Calculated properties

1. the reaction 1/2 [RhCl(PF3)2]2(g) + 1/4 Si2H6(g) → Rh(s) + 2 PF3(g) + 1/2 SiCl2(g) + 3/4 H2(g): ωB97M-V with measured sublimation enthalpies (remark: this method missed its lab check) ΔH_rxn(298 K) 0.51 eV
2. amorphous SiO2 with 4.1 F per nm², etch step (*O)SiF3 + *Si-F → *O-*Si + SiF4(g), where the two that stay were already bonded before the step (SiF4 leaving, with a neighbour's F; once the site has reacted with 1 HF), at the Si that starts bonded to F at 1.56, F at 1.57, F at 1.57 and O at 1.61 Å, whose 1.61 Å bond breaks, 1.45 nm² cell: HSE06-D3(BJ)//r2SCAN+rVV10 with a CCSD(T) cluster correction (remark: r2SCAN+rVV10 missed its lab check on desorption; one patch of a glass that a learned potential made; one site of one small amorphous model; the surface is metastable, as it has a lower form) reaction energy for infinitely separated products 3.34 eV